{"compound": "F6K2NaSc", "space_group": "P4/mmm", "method": "LDA", "remark": "doubtful", "CBM effective mass [m₀]": 4.15}
{"compound": "Ag3Cu3Sn2", "space_group": "Pm", "system": "ε_biax = +1.5% in the (001) plane, all other strains zero", "method": "vdW-DF-C09", "near-Fermi-level density of states (DOS, window half-width ≈ 0.2 eV) [states/eV per atom]": 0.244}
{"compound": "CN2Sn", "space_group": "R-3m", "method": "optB88-vdW", "atomic volume [A^3/atom]": 16.8}
{"compound": "AlNZr3", "space_group": "Cmcm", "method": "SevenNet-0 (machine-learned potential)", "atomic volume [A^3/atom]": 17.7}